First-principles data

compound, symmetry, case, method, result
D022 HfAl3, I4/mmm, "wavelength: 633, thickness: 10", r²SCAN, "b* (yellowness/blueness) -4; CIE 1976 a,b chroma 5; solar absorptance of a flat surface 47 %; T_vis (daylight, 10 nm thick film) 16 %; hyperbolic bandwidth 0.00 eV; polarization contrast in reflectance at 633 nm 15 points"
MgTi4O8, #216, "wavelength: 633, thickness: 10", GGA-PBEsol, "b* (yellowness/blueness) -17; CIE 1976 a,b chroma 18; solar absorptance of a flat surface 77 %; T_vis (daylight, 10 nm thick film) 97 %; hyperbolic bandwidth 0.00 eV; polarization contrast in reflectance at 633 nm 0 points"
Sb4PSe7, P-3m1, "wavelength: 550, thickness: 10", r²SCAN, "b* (yellowness/blueness) 1; CIE 1976 a,b chroma 3; solar absorptance of a flat surface 37 %; T_vis (daylight, 10 nm thick film) 9 %; hyperbolic bandwidth 0.00 eV; polarization contrast in reflectance at 550 nm 0 points"
TbScTe, #129, "wavelength: 633, thickness: 10", GGA-PBEsol, "b* (yellowness/blueness) 11; CIE 1976 a,b chroma 11; solar absorptance of a flat surface 48 %; T_vis (daylight, 10 nm thick film) 32 %; hyperbolic bandwidth 0.00 eV; polarization contrast in reflectance at 633 nm 12 points"
Pt2AgGa, #123, "wavelength: 633, thickness: 10", r²SCAN, "b* (yellowness/blueness) 7; CIE 1976 a,b chroma 7; solar absorptance of a flat surface 35 %; T_vis (daylight, 10 nm thick film) 28 %; hyperbolic bandwidth 0.00 eV; polarization contrast in reflectance at 633 nm 18 points"
Ti2CdC, #194, "wavelength: 555, thickness: 200", GGA-PBEsol, "b* (yellowness/blueness) -4; CIE 1976 a,b chroma 4; solar absorptance of a flat surface 47 %; T_vis (daylight, 200 nm thick film) 0.00 %; hyperbolic bandwidth 0.00 eV; polarization contrast in reflectance at 555 nm 4 points"
Nd4AsTe3, Cmmm, "wavelength: 800, thickness: 10", GGA-PBEsol, "b* (yellowness/blueness) -7; CIE 1976 a,b chroma 8; solar absorptance of a flat surface 56 %; T_vis (daylight, 10 nm thick film) 58 %; hyperbolic bandwidth 0.00 eV; polarization contrast in reflectance at 800 nm 12 points"
antiperovskite La3InC, -, "wavelength: 555, thickness: 200", GGA-PBEsol, "b* (yellowness/blueness) 6; CIE 1976 a,b chroma 6; solar absorptance of a flat surface 45 %; T_vis (daylight, 200 nm thick film) 0.00 %; hyperbolic bandwidth 0.00 eV; polarization contrast in reflectance at 555 nm 0 points"
Sc4In3Al, P4/mmm, "wavelength: 1064, thickness: 10", r²SCAN, "b* (yellowness/blueness) 1; CIE 1976 a,b chroma 1; solar absorptance of a flat surface 47 %; T_vis (daylight, 10 nm thick film) 26 %; hyperbolic bandwidth 0.00 eV; polarization contrast in reflectance at 1064 nm 7 points"
Mg6TlIn3, #11, "wavelength: 1240, thickness: 10", r²SCAN, "b* (yellowness/blueness) -1; CIE 1976 a,b chroma 1; solar absorptance of a flat surface 16 %; T_vis (daylight, 10 nm thick film) 15 %; hyperbolic bandwidth 0.00 eV; polarization contrast in reflectance at 1240 nm 5 points"
BaLaCu10, #47, "wavelength: 555, thickness: 200", GGA-PBEsol, "b* (yellowness/blueness) 0.0; CIE 1976 a,b chroma 3; solar absorptance of a flat surface 33 %; T_vis (daylight, 200 nm thick film) 0.00 %; hyperbolic bandwidth 0.00 eV; polarization contrast in reflectance at 555 nm 12 points"
Ta4CN, #12, "wavelength: 633, thickness: 10", r²SCAN, "b* (yellowness/blueness) 3; CIE 1976 a,b chroma 3; solar absorptance of a flat surface 43 %; T_vis (daylight, 10 nm thick film) 24 %; hyperbolic bandwidth 0.00 eV; polarization contrast in reflectance at 633 nm 1 points"
Mg2Ir6B, #225, "wavelength: 633, thickness: 10", GGA-PBEsol, "b* (yellowness/blueness) 10; CIE 1976 a,b chroma 10; solar absorptance of a flat surface 33 %; T_vis (daylight, 10 nm thick film) 23 %; hyperbolic bandwidth 0.00 eV; polarization contrast in reflectance at 633 nm 0 points"
Rb3In2Sb2, #71, "wavelength: 555, thickness: 200", GGA-PBEsol, "b* (yellowness/blueness) -6; CIE 1976 a,b chroma 6; solar absorptance of a flat surface 67 %; T_vis (daylight, 200 nm thick film) 0.00 %; hyperbolic bandwidth 0.36 eV; polarization contrast in reflectance at 555 nm 24 points"
Bi3AsSe2, C2/c, "wavelength: 555, thickness: 200", GGA-PBEsol, "b* (yellowness/blueness) -1; CIE 1976 a,b chroma 1; solar absorptance of a flat surface 21 %; T_vis (daylight, 200 nm thick film) 0.00 %; hyperbolic bandwidth 0.00 eV; polarization contrast in reflectance at 555 nm 5 points"
Ag3O, #162, "wavelength: 633, thickness: 10", GGA-PBEsol, "b* (yellowness/blueness) 1; CIE 1976 a,b chroma 5; solar absorptance of a flat surface 57 %; T_vis (daylight, 10 nm thick film) 28 %; hyperbolic bandwidth 0.00 eV; polarization contrast in reflectance at 633 nm 4 points"